Q: What does mBEEF give for Mn3Fe3Co2Ni2 (P4mm, #99) (remark: doubtful: it includes the strain energy of another functional's geometry)?
A: The formation energy from the elements is 0.2 eV/atom.

Task: estimate the r²SCAN+rVV10 result for AlBi2Se4 (R-3m, #166).
Answer: crystallographic density D_x 7.184 g/cc, avg. NN distance r_NN 2.727 Å, a-axis length 3.806 Å, lattice constant c 42.05 Å and average nearest-neighbor distance at the 6-coordinate Al site 2.594 Å

Q: What does r²SCAN+D3(BJ) give for C5H4N2Se2 (P21/m, #11) (+2% (010) biaxial strain, out-of-plane dimension fixed)?
A: The avg. NN distance r_NN is 1.260 Å, the minimum first-shell distance around H is 1.025 Å and the maximum first-shell bond length around hydrogen is 1.085 Å.

Task: estimate the PBEsol+DMFT result for Zr2Mo2CN3 (Imm2, #44).
Answer: max. long-lived d moment (PM state) 0.216 μB, maximum short-time (τ = 0) d-shell moment 1.721 μB and effective mass enhancement 1.185

Q: What does r²SCAN give for VWO4 (Pmc21, #26) (lattice parameters set to TiVO4 values)?
A: The avg. NN distance r_NN is 1.913 Å and the average nearest-neighbor distance at the 6-coordinate W site is 1.980 Å.

Q: What does SevenNet-l3i5 (machine-learned potential) give for GeSnC (P-3m1, #164) (remark: doubtful: it includes the strain energy of another functional's geometry)?
A: The formation energy from the elements is 0.6 eV/atom.

Task: estimate the PET-OMAD-S (machine-learned potential) result for SrCu2S2 (I4/mmm, #139).
Answer: shear modulus (VRH average) 33.44 GPa, Hill Young's modulus E_H 87.64 GPa, second-order elastic constant C11 151.7 GPa, second-order elastic constant C12 29.04 GPa, second-order elastic constant C13 50.50 GPa and second-order elastic constant C33 129.5 GPa

Q: What does LDA give for r-BN (R3m) (at 3 GPa)?
A: The electron effective mass m* is 0.47 m0.

Q: What does BLYP give for Cd6SnS3Se4 (Cm, #8) (ε_biax = -1% in the (001) plane)?
A: The electronic density of states near the Fermi level (within about 0.4 eV) is 0.074 states/eV per atom.

Task: estimate the HSE06 result for LuNiC2 (P4/nmm).
Answer: electronic density of states near the Fermi level (within about 0.2 eV) 0.281 states/eV per atom, shear modulus (VRH average) 97.72 GPa, Hill Young's modulus E_H 249.6 GPa, second-order elastic constant C11 295.7 GPa, second-order elastic constant C12 149.3 GPa and second-order elastic constant C13 98.69 GPa

Task: estimate the GFN1-xTB (tight binding) result for TiVN2 (C2/m, #12) (-0.75% uniaxial strain parallel to [001]).
Answer: V/N 8 Å³/atom

Q: What does r²SCAN give for ordered Pd5Se0.5S3.5 (P1, #1) (uniaxially strained by +2% along [010], zero transverse strain)?
A: The avg. NN distance r_NN is 2.362 Å, the minimum first-shell distance around Pd is 2.331 Å and the maximum first-shell bond length around palladium is 2.754 Å.